DFT results

Within PET-OMAD-S (machine-learned potential), Pb3Mg2S5 [R-3m] (remark: without LO-TO splitting) is found to have a highest-frequency Γ mode without LO–TO splitting of 326 cm⁻¹. Ti3VC4 [Pm-3m] was studied in r2SCAN meta-GGA, where its mass density equals 5.123 g/cm³, its average distance from each atom to its closest neighbor equals 2.142 Å, its cell parameter a equals 4.284 Å, its Ti–neighbour distance averaged over the 6 closest atoms equals 2.142 Å and its V–neighbour distance averaged over the 6 closest atoms equals 2.142 Å. Ni7Ge [Fm-3m] ((001) plane strained biaxially by +2.4%) was studied in optB88-vdW, where its N(E) within ~0.2 eV of EF equals 1.347 states/eV per atom, its spin polarization near the Fermi level equals -60.51 % and its maximum spin magnetic moment on a single atom equals 0.516 μ_B. Within PET-OMAD-S (machine-learned potential), Y3PdAg2 [P-3m1] (in the unit cell of Y3PdZn2) is found to have a lowest zone-centre optic mode frequency (negative when imaginary) of 63.72 cm⁻¹. Within HSE06+D3(BJ), VN2S6 [R3] is found to have a N(E) within ~0.2 eV of EF of 0.311 states/eV per atom. Within HSE06 hybrid DFT, Mg2HfTiN4 [P2/m] (+0.5% uniaxial strain parallel to [001]) is found to have a cell volume per atom of 10.4 Å³/atom. full-Heusler TaFe2Al [Fm-3m] (+2.4% biaxial strain in the (110) plane) was studied in GGA-PBEsol (remark: without LO-TO splitting), where its highest-frequency Γ mode without LO–TO splitting equals 348 cm⁻¹. Within AM05, Li2InAlSe4 [I-4] is found to have a calculated minimum vertical band gap of 2.208 eV. YAuZnIn [F-43m] was studied in GGA-PBEsol, where its Debye temperature ΘD from the average sound velocity equals 211.0 K. Within r²SCAN0, CsNa2P [Pmmn] is found to have a calculated band gap of 1.82 eV. AsSeCl [P3m1] (+3% biaxial strain in the (0001) plane, other dimensions held) was studied in DFT-LDA (remark: without LO-TO splitting), where its highest-frequency Γ mode without LO–TO splitting equals 262 cm⁻¹. InAlGa2N3As [Pm] was studied in HSE06 hybrid DFT, where its calculated band gap equals 0.00 eV. Within GGA-PBEsol, AgNi2VS4 [P-42m] (remark: without LO-TO splitting) is found to have a highest-frequency Γ mode without LO–TO splitting of 446 cm⁻¹. YCoH6 [R-3m] was studied in PET-OMat-S (machine-learned potential), where its cell volume per atom equals 7.4 Å³/atom. Cs2KIrH6 [Fm-3m] was studied in HSE06 hybrid DFT, where its cell volume per atom equals 17.4 Å³/atom. Mg3N2 [P63/mmc] (+3% biaxial strain in the (0001) plane) was studied in HSE06 hybrid DFT, where its calculated minimum vertical band gap equals 2.366 eV. In experiments on unstrained Mg3N2 (anti-bixbyite, Ia-3), the band gap is 2.8 eV. RbMoSO6 [P312] was studied in GGA-PBEsol (remark: doubtful; without LO-TO splitting), where its highest-frequency Γ mode without LO–TO splitting equals 787 cm⁻¹. TiAuCuZn [F-43m] was studied in HSEsol, where its N(E) within ~0.2 eV of EF equals 0.299 states/eV per atom and its ⟨vF⟩ equals 5.094 10⁵ m/s. Within GGA-PBEsol, CdMoN2 [P6_3mc] is found to have an incompressibility of 202 GPa. Ag2ZnSiSe2S2 [C2] was studied in GGA-PBEsol, where its cell parameter a equals 8.078 Å, its cell parameter along the b axis equals 10.57 Å, its lattice parameter c equals 5.641 Å, its mass density equals 5.079 g/cm³, its average distance from each atom to its closest neighbor equals 2.297 Å and its cell angle beta (conventional cell) equals 133.8 °. Hf2SnS2Se4 [P3m1] was studied in rVV10, where its average electron effective mass equals 0.49 m0. Cu4Zr2Se3S3 [Cm] was studied in r2SCAN meta-GGA, where its shortest S–X distance (X in the first shell) equals 2.250 Å and its longest S–X distance (X = first-shell neighbor) equals 2.812 Å. Within HSE06 hybrid DFT, Ru2PtAl3 [Cmmm] (1.5 GPa) is found to have a N(E) within ~0.2 eV of EF of 0.153 states/eV per atom. Within GGA-PBEsol, CaLuTeSe [R3m] (remark: without LO-TO splitting) is found to have a highest-frequency Γ mode without LO–TO splitting of 203 cm⁻¹.